DFT results

Ni$_3$Ga$_4$ in C2/m, (001) facet, 13.7 Å thin film by PET-OMat-S (machine-learned potential) => γ$_{surf}$ 1.08 J/m^2
Sn3GeF8 in C2 by SevenNet-0 (machine-learned potential) => bulk modulus B 7 GPa
NaAs in P2$_1$2$_1$2$_1$, (100) facet, 5.9 Å thin film by SevenNet-0 (machine-learned potential) => γ$_{surf}$ 0.28 J/m^2
TaTe2 in P63/mmc, Se substituting for Te, 1 in 16 by PBE+D3(BJ) (remark: doubtful: the cells may differ in a second way, such as a distortion that only some of them made, so their differences needn't come from the stated change) => cell length a 3.633 Å, unit-cell edge length c 13.04 Å, per-atom volume change ΔV/V$_0$ -0.870 %